Crystal; System; Theory; Remark; Result
the reaction Ru(CH3NC(CH3)NCH2)(Me-amd)(CO)2* → Ru(Me-amd)(CO)2* + CH3NC(CH3)NCH2* on Ru(10-11); Me-amd: N,N'-dimethylacetamidinate; harmonic transition-state theory on rev-vdW-DF2; this method missed its lab check on barriers; "log10(k_f/s⁻¹) at 200 °C 12.4; log10(k_f/s⁻¹) at 300 °C 12.6; log10(k_f/s⁻¹) at 400 °C 12.8; log10 k_b (s⁻¹ per site, unit coverages) at 300 °C 1.6"
conversion of the ring species cyclo[CH2CH2CH2CH2CHCH]* to cyclo[CH2CH2CH2CHCHCH]* with release of H* onto Cu(111); -; harmonic transition-state theory on RPBE//rev-vdW-DF2; the reactant is unbound in this method, so this means little; "log10(k_f/s⁻¹) at 200 °C -1.4; log10(k_f/s⁻¹) at 300 °C 1.0; log10(k_f/s⁻¹) at 400 °C 2.7"
surface reaction CNH_ads → NH_ads + C_ads over Mo(110); -; harmonic transition-state theory on RPBE//rev-vdW-DF2; -; "log10(k_f/s⁻¹) at 200 °C 3.3; log10(k_f/s⁻¹) at 300 °C 5.0; log10(k_f/s⁻¹) at 400 °C 6.3; log10 k_b (s⁻¹ per site, unit coverages) at 300 °C -3.7"
decomposition Si3H8* → SiH3SiHSiH3* + H* over MnP-structured RhSi (011), Si termination, axes b < a < c; -; harmonic transition-state theory on rev-vdW-DF2; "this method missed its lab check on barriers; it probably has a faster way to split"; "log10(k_f/s⁻¹) at 200 °C 5.7; log10(k_f/s⁻¹) at 300 °C 7.4; log10(k_f/s⁻¹) at 400 °C 8.6; common logarithm of the reaction probability per molecule striking the surface from the gas at 300 °C -1.8"
decomposition of adsorbed Al(acac)Cl to adsorbed Al(acac) and an adsorbed chlorine atom on the Al/Sc-terminated (111) surface of Al3Sc; acac: acetylacetonate; harmonic transition-state theory on r2SCAN+rVV10//rev-vdW-DF2; "the same calculation in rev-vdW-DF2 missed its lab check on barriers; an earlier saddle may be higher"; "log10(k_f/s⁻¹) at 200 °C 8.5; log10(k_f/s⁻¹) at 300 °C 9.3; log10(k_f/s⁻¹) at 400 °C 9.9; log10 k_b (s⁻¹ per site, unit coverages) at 300 °C 10.1"
elementary step SiH2OCH(CH3)2* + * → SiHOCH(CH3)2* + H* on C54-TiSi2(111) with Si termination; -; harmonic transition-state theory on optB88-vdW//rev-vdW-DF2; the same calculation in rev-vdW-DF2 missed its lab check on barriers; "log10(k_f/s⁻¹) at 200 °C 8.3; log10(k_f/s⁻¹) at 300 °C 9.1; log10(k_f/s⁻¹) at 400 °C 9.7; log10 k_b (s⁻¹ per site, unit coverages) at 300 °C 8.5"
conversion of the ring species cyclo[CH2CH2CH2CHCH]* to cyclo[CH2CH2CHCHCH]* with release of H* onto Co(0001); -; harmonic transition-state theory on RPBE//rev-vdW-DF2; the reactant is unbound in this method, so this means little; "log10(k_f/s⁻¹) at 200 °C 7.7; log10(k_f/s⁻¹) at 300 °C 8.6; log10(k_f/s⁻¹) at 400 °C 9.3"
bond scission of adsorbed AlH3Cl that gives AlH2Cl* and H* on iridium (111); -; harmonic transition-state theory on RPBE//rev-vdW-DF2; "a bond is so stretched that an adsorbate may be little more than its pieces; no saddle was found on the path"; "log10(k_f/s⁻¹) at 200 °C 11.8; log10(k_f/s⁻¹) at 300 °C 12.1; log10(k_f/s⁻¹) at 400 °C 12.4; log10 k_b (s⁻¹ per site, unit coverages) at 300 °C 12.1"
the reaction Al(C2H5)3* + TiCpCl3* → Al(C2H5)3Cl* + TiCpCl2* on Al-terminated γ-TiAl(110); -; harmonic transition-state theory on optB88-vdW//rev-vdW-DF2; "the same calculation in rev-vdW-DF2 missed its lab check on barriers; only an estimate, as no saddle converged"; "log₁₀(k_1/s⁻¹), forward step, per site with θ = 1 for each adsorbed reactant, T = 200 °C 7.6; log₁₀(k_1/s⁻¹), forward step, per site with θ = 1 for each adsorbed reactant, T = 300 °C 8.1; log₁₀(k_1/s⁻¹), forward step, per site with θ = 1 for each adsorbed reactant, T = 400 °C 8.5; log10 k_b (s⁻¹ per site, unit coverages) at 300 °C 0.6"
elementary step (CH3)3CNH2(ad) → CH3C(CH3)CH3(ad) + NH2(ad) on ε-TaN(10-11) terminated by N atoms; -; harmonic transition-state theory on RPBE//rev-vdW-DF2; further bonds break past the saddle; "log10(k_f/s⁻¹) at 200 °C 2.4; log10(k_f/s⁻¹) at 300 °C 4.4; log10(k_f/s⁻¹) at 400 °C 5.8; log10 k_b (s⁻¹ per site, unit coverages) at 300 °C -0.9; common logarithm of the reaction probability per molecule striking the surface from the gas at 300 °C -4.4"
C2H5(ads) → CH3CH(ads) + H(ads) on hexagonal MoSi2(10-11) (Si termination); -; harmonic transition-state theory on r2SCAN+rVV10//rev-vdW-DF2; the same calculation in rev-vdW-DF2 missed its lab check on barriers; "log10(k_f/s⁻¹) at 200 °C 4.8; log10(k_f/s⁻¹) at 300 °C 6.1; log10(k_f/s⁻¹) at 400 °C 7.0; log10 k_b (s⁻¹ per site, unit coverages) at 300 °C 4.7"
the reaction CH2CCH* → CHCCH* + H* on Si-terminated CoSi2(111); -; harmonic transition-state theory on r2SCAN+rVV10//rev-vdW-DF2; the same calculation in rev-vdW-DF2 missed its lab check on barriers; "log10(k_f/s⁻¹) at 200 °C 0.5; log10(k_f/s⁻¹) at 300 °C 2.7; log10(k_f/s⁻¹) at 400 °C 4.3; log10 k_b (s⁻¹ per site, unit coverages) at 300 °C 3.0"
surface reaction Al(CH3)2* + CuCl* ⟶ Al(CH3)2Cl* + Cu* on the Al-terminated (001) slab of θ-phase CuAl2; -; harmonic transition-state theory on r2SCAN+rVV10//rev-vdW-DF2; "the same calculation in rev-vdW-DF2 missed its lab check on barriers; the saddle is only one stage's, and another may be higher; a lower minimum lies just before the saddle; DFT didn't follow the whole path"; "log₁₀(k_1/s⁻¹), forward step, per site with θ = 1 for each adsorbed reactant, T = 200 °C 12.2; log₁₀(k_1/s⁻¹), forward step, per site with θ = 1 for each adsorbed reactant, T = 300 °C 12.5; log₁₀(k_1/s⁻¹), forward step, per site with θ = 1 for each adsorbed reactant, T = 400 °C 12.7"
the reaction SiCl3I* → SiCl2I* + Cl* on Si-terminated Mo3Si(110); -; harmonic transition-state theory on RPBE//rev-vdW-DF2; "an adsorbed state has a lower form, perhaps behind a barrier; DFT didn't follow the whole path; the reactant is unbound in this method, so this means little"; "log10(k_f/s⁻¹) at 200 °C 9.3; log10(k_f/s⁻¹) at 300 °C 9.9; log10(k_f/s⁻¹) at 400 °C 10.2"
step in which adsorbed C2H5 and adsorbed O react to give adsorbed C2H4 and adsorbed OH on Rh(111); -; harmonic transition-state theory on optB88-vdW//rev-vdW-DF2; the same calculation in rev-vdW-DF2 missed its lab check on barriers; "log₁₀(k_1/s⁻¹), forward step, per site with θ = 1 for each adsorbed reactant, T = 200 °C 1.2; log₁₀(k_1/s⁻¹), forward step, per site with θ = 1 for each adsorbed reactant, T = 300 °C 3.2; log₁₀(k_1/s⁻¹), forward step, per site with θ = 1 for each adsorbed reactant, T = 400 °C 4.6; log10 k_b (s⁻¹ per site, unit coverages) at 300 °C 2.9"
H* + Ti(CH3)I3* → CH4* + TiI3* on Al-terminated Al3Ti(110); -; harmonic transition-state theory on r2SCAN+rVV10//rev-vdW-DF2; "the same calculation in rev-vdW-DF2 missed its lab check on barriers; may include the slab's own magnetism; a lower path, on which other bonds change too, may exist"; "log₁₀(k_1/s⁻¹), forward step, per site with θ = 1 for each adsorbed reactant, T = 200 °C 0.6; log₁₀(k_1/s⁻¹), forward step, per site with θ = 1 for each adsorbed reactant, T = 300 °C 3.0; log₁₀(k_1/s⁻¹), forward step, per site with θ = 1 for each adsorbed reactant, T = 400 °C 4.6"
splitting of chemisorbed AlH3Br into adsorbed AlH3 and a bromine adatom on Al-terminated Al3Ta(110); -; harmonic transition-state theory on optB88-vdW//rev-vdW-DF2; the same calculation in rev-vdW-DF2 missed its lab check on barriers; "log10(k_f/s⁻¹) at 200 °C 11.8; log10(k_f/s⁻¹) at 300 °C 12.0; log10(k_f/s⁻¹) at 400 °C 12.2; log10 k_b (s⁻¹ per site, unit coverages) at 300 °C 10.8"
H transfer from adsorbed SiH4 to the Ni/Si-terminated NiSi(010) surface (unit cell with b < a < c) to give SiH3* and H*; -; harmonic transition-state theory on optB88-vdW//rev-vdW-DF2; the same calculation in rev-vdW-DF2 missed its lab check on barriers; "log10(k_f/s⁻¹) at 200 °C 12.0; log10(k_f/s⁻¹) at 300 °C 12.2; log10(k_f/s⁻¹) at 400 °C 12.4; common logarithm of the reaction probability per molecule striking the surface from the gas at 300 °C 0.0"
cyclo[C(CH2CH3)(SiI3)CHCHCHCH](ad) → C2H5C5H4(ad) + SiI3(ad) on NiSi2(111) (Si-terminated); -; harmonic transition-state theory on RPBE//rev-vdW-DF2; the reactant is unbound in this method, so this means little; "log10(k_f/s⁻¹) at 200 °C 6.0; log10(k_f/s⁻¹) at 300 °C 7.4; log10(k_f/s⁻¹) at 400 °C 8.4"
PH2* → PH* + H* on Al/Ir-terminated IrAl(110); -; harmonic transition-state theory on rev-vdW-DF2; "this method missed its lab check on barriers; the saddle is mainly another motion than the bond's breaking"; "log10(k_f/s⁻¹) at 200 °C 6.3; log10(k_f/s⁻¹) at 300 °C 7.6; log10(k_f/s⁻¹) at 400 °C 8.5; log10 k_b (s⁻¹ per site, unit coverages) at 300 °C 5.4"
CHNH* → CNH* + H* on Al/Ni-terminated NiAl(110); -; harmonic transition-state theory on r2SCAN+rVV10//rev-vdW-DF2; the same calculation in rev-vdW-DF2 missed its lab check on barriers; "log10(k_f/s⁻¹) at 200 °C 3.8; log10(k_f/s⁻¹) at 300 °C 5.5; log10(k_f/s⁻¹) at 400 °C 6.7; log10 k_b (s⁻¹ per site, unit coverages) at 300 °C 5.6"
breakdown of Al(CH3)2Cl already adsorbed on nickel (111) into Al(CH3)Cl* and CH3*; -; harmonic transition-state theory on rev-vdW-DF2; "this method missed its lab check on barriers; a bond is so stretched that an adsorbate may be little more than its pieces; a pose with a barely broken bond is lower; it probably has a faster way to split"; "log10(k_f/s⁻¹) at 200 °C 12.5; log10(k_f/s⁻¹) at 300 °C 12.5; log10(k_f/s⁻¹) at 400 °C 12.4"
splitting of chemisorbed SiH3Cl into adsorbed SiH3 and a chlorine adatom on Si-terminated TaSi2(10-12); -; harmonic transition-state theory on RPBE//rev-vdW-DF2; it probably has a faster way to split; "log10(k_f/s⁻¹) at 200 °C 9.7; log10(k_f/s⁻¹) at 300 °C 10.2; log10(k_f/s⁻¹) at 400 °C 10.5; log10 k_b (s⁻¹ per site, unit coverages) at 300 °C 6.8; common logarithm of the reaction probability per molecule striking the surface from the gas at 300 °C -5.1"
the reaction SiHF* → SiH* + F* on Si-terminated Mo5Si3(110); -; harmonic transition-state theory on RPBE//rev-vdW-DF2; -; "log10(k_f/s⁻¹) at 200 °C 2.4; log10(k_f/s⁻¹) at 300 °C 4.1; log10(k_f/s⁻¹) at 400 °C 5.3; log10 k_b (s⁻¹ per site, unit coverages) at 300 °C 7.0"
the reaction Mo(NH2)Br3* → Mo(HBr)(NH)Br2* on Mo/N-terminated β-Mo2N(001); -; harmonic transition-state theory on optB88-vdW//rev-vdW-DF2; the same calculation in rev-vdW-DF2 missed its lab check on barriers; "log10(k_f/s⁻¹) at 200 °C -15.3; log10(k_f/s⁻¹) at 300 °C -10.2; log10(k_f/s⁻¹) at 400 °C -6.5; lg(k_rev/s⁻¹) at 300 °C 8.3"
the reaction HCl* + O* → OH* + Cl* on Al/Co-terminated CoAl(110); -; harmonic transition-state theory on r2SCAN+rVV10//rev-vdW-DF2; "the same calculation in rev-vdW-DF2 missed its lab check on barriers; the slab's lower magnetic state isn't used"; "log₁₀(k_1/s⁻¹), forward step, per site with θ = 1 for each adsorbed reactant, T = 200 °C 13.0; log₁₀(k_1/s⁻¹), forward step, per site with θ = 1 for each adsorbed reactant, T = 300 °C 13.1; log₁₀(k_1/s⁻¹), forward step, per site with θ = 1 for each adsorbed reactant, T = 400 °C 13.1; log10 k_b (s⁻¹ per site, unit coverages) at 300 °C 0.6"
CH2CHCH* ⟶ CHCHCH* + H* at the Ni-terminated (100) facet of δ-phase Ni2Si (lattice constants b < a < c); -; harmonic transition-state theory on RPBE//rev-vdW-DF2; -; "log10(k_f/s⁻¹) at 200 °C 7.2; log10(k_f/s⁻¹) at 300 °C 8.3; log10(k_f/s⁻¹) at 400 °C 9.0; log10 k_b (s⁻¹ per site, unit coverages) at 300 °C 8.4"